Computed values

Task: estimate the BSE on r²SCAN result for Ba1 Cd1 F4 in Cmc21, #36.
Answer: linear dichroism of the F K edge 2.95 Mb and depth of the F K edge's first peak under the conduction band by the Bethe-Salpeter equation 0.9 eV

Q: What does rev-vdW-DF2 give for 1T-SiTe2 in P-3m1, #164?
A: The density is 5.67 g/cm³, the energy above competing phases is 77 meV/atom and the states at Fermi level is 0.56 per eV per atom.
When SiTe2 (CdI2 type, P-3m1) is measured, the density is 4.39 g/cm³ (pycnometry).